Computed values

Compound & Space group & Case & Method & Remark & Result \\
\hline
AlMe2Cl adsorbed on GaN(0001), with three Cl for every four top Ga atoms & - & coverage 0.95 per nm², intact & r2SCAN+rVV10 & the slab has an unscreened polarization field; at best metastable, as a reacted form is lower in r2SCAN+rVV10; a bond of the surface opens & shortest bond from adsorbate Al to surface Cl 2.30 Å; shortest bond from adsorbate C to surface Ga 2.00 Å; largest change in Al-C bond length on adsorption 0.254 Å; largest change in Al-Cl bond length on adsorption -0.010 Å \\
gas-phase ion-pair formation e⁻ + SiH3(iBu) → SiH2(iBu)⁺ + H⁻ + e⁻ & - & - & CCSD(T)//ωB97X-D3(BJ) & not checked against measurements & thermochemical threshold energy at 0 K 9.98 eV \\
polar orthorhombic (Pca21) HfO2 with Ta on 6.25% of the cation sites and N on 3.12% of the anion sites & - & stress-free, one quasi-random Hf30Ta2O62N2 cell & r2SCAN+rVV10 & - & effective coordination number of Ta 6.5; mean bond length of Ta 2.057 Å; effective coordination number of Hf 6.8; mean bond length of Hf 2.132 Å; effective coordination number of O 3.4; mean bond length of O 2.127 Å \\
α-quartz SiO2(0001) slab with a geminal hydroxyl coverage of 9.7 OH/nm² & - & ordered monolayer of the silanetriol C12H12O3Si (O-H* + R-Si(OH)3 → O-Si(OH)2R* + H2O, R = biphenyl-4-yl) & r2SCAN+rVV10 on rev-vdW-DF2 geometries & this kind of calculation missed its lab check; the silanes aren't cross-linked; at one density or more, includes a rearrangement of the surface & packing density with the lowest energy per molecule (out of 3.25 and 4.87) 3.25 molecules/nm² \\
O-site N dopant in amorphous InGaZnO (In/Ga/Zn = 2/2/1) & - & at an O site originally bonded to Ga at 1.83 Å, Zn at 1.99 Å, In at 2.18 Å, Fermi level at the conduction band minimum, against ½N2 and ½O2 & HISS & a learned potential made the glass; not checked against measurements, and a related check on crystals missed; one site in one model & formation energy (charge +1) 6.23 eV; formation energy (charge -1) 3.87 eV \\
alpha-Ga2O3 & R-3c & N on O's site, charge -1, no free-carrier scattering, 1e20 defects/cm³ & r2SCAN + T-matrix and Boltzmann transport & this method missed its lab check on dopants that give free carriers; the defect's scattering is probably a little low & mean phonon-defect scattering rate from the force-constant change alone (1.5 THz) 0.11 ns⁻¹; mean phonon-defect scattering rate from the force-constant change alone (2 THz) 0.45 ns⁻¹; mean phonon-defect scattering rate from the force-constant change alone (3 THz) 5.5 ns⁻¹; mean phonon-defect scattering rate from the force-constant change alone (4 THz) 29 ns⁻¹; mean phonon-defect scattering rate from the force-constant change alone (6 THz) 21 ns⁻¹; mean phonon-defect scattering rate from the force-constant change alone (8 THz) 42 ns⁻¹ \\
CaF2 & No. 225 & pair made of an oxygen-on-fluorine substitution and hydrogen at an interstitial site, in its lowest form at each charge & DD-r2SCAN & the pair may not be bound; not checked against measurements & relaxation volume (charge +2, Fermi level at the valence band top) 16.0 Å³; relaxation volume (charge +2, Fermi level at the conduction band bottom) 38.8 Å³; slope of the formation energy with tensile biaxial strain in the (001) plane (charge +2, Fermi level at the valence band top, minimum over orientations) -153 meV/%; slope of the formation energy with tensile biaxial strain in the (001) plane (charge +2, Fermi level at the valence band top, maximum over orientations) -122 meV/%; slope of the formation energy with tensile strain under uniaxial stress along [110] (charge +2, Fermi level at the valence band top, minimum over orientations) -57 meV/%; slope of the formation energy with tensile strain under uniaxial stress along [110] (charge +2, Fermi level at the valence band top, maximum over orientations) -25 meV/% \\
an isolated pair of neutral K and La atoms & - & lowest electronic state found & scalar-relativistic r2SCAN & - & energy of the next electron configuration found above the lowest (1.2 Å apart) 0.82 eV; energy of the next electron configuration found above the lowest (1.3 Å apart) 0.03 eV; energy of the next electron configuration found above the lowest (1.4 Å apart) 0.12 eV; energy of the next electron configuration found above the lowest (1.5 Å apart) 0.02 eV; energy of the next electron configuration found above the lowest (1.6 Å apart) 0.04 eV; energy of the next electron configuration found above the lowest (1.8 Å apart) 0.02 eV \\
Al(CH3CH(CH2)CH3)2(Cp)* → Al(CH3CH(CH2)CH3)2* + (Cp)* on the Al/Co-terminated CoAl(110) surface & - & - & r2SCAN+rVV10//rev-vdW-DF2 & the same calculation in rev-vdW-DF2 missed its lab check; the energy of spin polarization is rev-vdW-DF2's; the barrier may be too low, as DFT didn't follow the whole path; the slab's lower magnetic state isn't used & activation barrier from the adsorbed reactant 0.76 eV; energy of the transition state relative to the gas-phase reactant -2.76 eV \\
a free-standing (101) film of 8 cation layers cut from polar orthorhombic (Pca21) ZrO2 & - & polar axis c, with 2 × (O replaced by 2 F) on each face per 37 Å² cell & r2SCAN+rVV10 & not checked against measurements; it may have no barrier to the lower form; only metastable & vacuum level at the polarization's positive face minus that at its negative face -2.46 eV; change in ionisation energy from the bare film (from the bulk band edge, mean of both faces) 2.23 eV \\
gas-phase dissociative electron attachment e⁻ + tBuBr → tBu + Br⁻ & - & parent molecule: tert-butyl bromide & PBE0-D3(BJ)//ωB97X-D3(BJ) & not checked against measurements & thermochemical threshold energy at 0 K -0.42 eV \\
Si-N bond breaking by acid hydrolysis (H3O⁺ in water, Si3N4 cluster model Si(NH2)3-NHSi(OH)3) & - & 3 further explicit waters, etchant at 1 mol/L, associative path & PBE0-D3(BJ)/SMD//B3LYP-D4 & this method missed its lab check; in ωB97M-V/SMD it lies below a neighboring minimum, so is no barrier from that side & Gibbs energy of the second transition state relative to the separated reactants (H transfer, 25 °C) -14.9 kJ/mol \\
zincblende Ga0.75Sc0.25N with 8.33% B cation substitution & - & stress-free, one quasi-random Ga32Sc12B4N48 cell & r2SCAN+rVV10 & - & effective coordination number of Ga 4.0; mean bond length of Ga 1.954 Å; effective coordination number of Sc 4.0; mean bond length of Sc 2.070 Å; effective coordination number of B 3.2; mean bond length of B 1.540 Å \\
reaction Ru(C2H5)Cp(CO)2* → Ru(C2H5)Cp(CO)* + CO* on Ru(10-11) & - & - & optB88-vdW//rev-vdW-DF2 & this method puts whole depositions too far uphill; a bond is so stretched that an adsorbate may be little more than its pieces & reaction energy (each species adsorbed separately) -1.33 eV \\
the reaction Mo(CH3NCH2)(N(CH3)2)3* → Mo(N(CH3)2)3* + CH3NCH2* on Si-terminated hexagonal MoSi2(10-11) & - & - & RPBE//rev-vdW-DF2 & this method puts whole depositions too far uphill & reaction energy (each species adsorbed separately) -1.17 eV \\
reaction Si2* → 2 Si* on Ni-terminated δ-Ni2Si(100) (axes b < a < c) & - & - & rev-vdW-DF2 & not checked against measurements; the surface itself rearranges & reaction energy (each species adsorbed separately) 0.12 eV \\
HfSiO4 & I41/amd & vacancy of O next to interstitial H, charge -3, C1 symmetry, local vibrational mode: the highest of 2, mainly a stretch of Hf-H & PBEsol at r2SCAN's lattice & - & harmonic wavenumber 1626 cm-1 \\
monoclinic HfO2 & P21/c & vacancy of Hf next to a vacancy of O, in its lowest form at each charge & HSE & not checked against measurements & lowest principal value of the elastic dipole (positive if it expands the crystal) (charge -2, Fermi level at the valence band top) 0.3 eV; middle principal value of the elastic dipole (positive if it expands the crystal) (charge -2, Fermi level at the valence band top) 4.0 eV; highest principal value of the elastic dipole (positive if it expands the crystal) (charge -2, Fermi level at the valence band top) 10.9 eV \\
amorphous InGaZnO4 of low density (4.75 g/cm³) & - & O atom (bonded to 2 In and 1 Zn; 2.89 Å from the defect) at an O vacancy holding one H (charge -1; as H on metal; the missing O was bonded to 2 In and 1 Ga; nearest metals Ga at 1.6 Å, In at 2.3 Å, Ga at 3.3 Å, In at 3.6 Å and In at 3.7 Å) & LAK on r2SCAN geometries & such values missed their lab check; a learned potential made the glass; metals trap two of the electrons, and in HSE06 such forms are almost never as stable as charge +1 & quadrupole coupling C_Q of ¹⁷O 4.64 MHz \\
C interstitial at an asymmetric CSL boundary in bcc Mo, Σ = 17, θ = 61.9°, boundary planes (1 -5 5)/(-7 -1 1) & - & site ranked 34 of 64 from the most stable by a learned potential, 0.71 solute atoms per nm² & r2SCAN + Landauer transport & this method missed its lab check on pure metals' clean boundaries; may depend on the cell's size & specific resistance added to the clean boundary's -0.027 fΩ m²; specific resistance 0.925 fΩ m²; mean electron reflection probability (incident from the (1 -5 5) grain) 51.3 %; mean electron reflection probability (incident from the (-7 -1 1) grain) 54.0 %; Landauer conductance per area 0.5692 ×10¹⁵ S/m² \\
a parallel bilayer of WS2 sliding from AbA BcB to AbA CaC stacking & - & at +4% biaxial strain, sites lettered from the bottom, anions in capitals & optB86b-vdW & not checked against measurements; sensitive to the choice of valence shells & energy of a shear domain wall (Frenkel-Kontorova model) 0.898 eV/nm; energy of a tensile domain wall (Frenkel-Kontorova model) 1.434 eV/nm; width of a tensile domain wall (Frenkel-Kontorova model) 5.94 nm \\
Ti & No. 194 & interstitial boron (B(i)) diffusion, in the fastest direction, within the (001) plane & r2SCAN + harmonic transition-state theory & this method missed its lab check on diffusivities & log10 of the diffusivity in m²/s (100 °C) -22.8; log10 of the diffusivity in m²/s (400 °C) -15.2; log10 of the diffusivity in m²/s (800 °C) -11.6; activation energy of diffusion (Arrhenius slope at 400 °C) 1.27 eV; log10 of the diffusion prefactor D0 in m²/s (400 °C) -5.7 \\
a 5-layer stack of WSe2 in AbA CaC AbA CaC AcA stacking & - & sites lettered from the bottom, anions in capitals & r2SCAN+rVV10 & not checked against measurements & conduction band minimum relative to the vacuum above (at 0.53 of the way from Γ to K) -3.802 eV; share of the conduction band minimum on layer 1 from the bottom 6 %; share of the conduction band minimum on layer 2 from the bottom 20 %; share of the conduction band minimum on layer 3 from the bottom 24 %; share of the conduction band minimum on layer 4 from the bottom 34 %; share of the conduction band minimum on layer 5 from the bottom 17 % \\
2H-MoS2 & P63/mmc & interstitial Au & HSE & a lower state may be missing; a further charge may be stable; this method missed its lab check & highest stable charge 1 e; lowest stable charge -1 e \\